First-principles data

At the r2SCAN meta-GGA level, LiFeP (space group P4/nmm) shows a formation energy of -0.6 eV/atom.

According to r2SCAN meta-GGA, PbFCl-type BaBrF has a formation energy of -3.4 eV/atom.

According to r2SCAN meta-GGA, Zr6Co7Al16 (space group Fm-3m) has a formation energy of -0.6 eV/atom.

According to r2SCAN meta-GGA, orthorhombic AgIn₃Sb₂Te₂ (space group Fmm2, No. 42) (ISPIN = 1) has a formation energy of -0.3 eV/atom.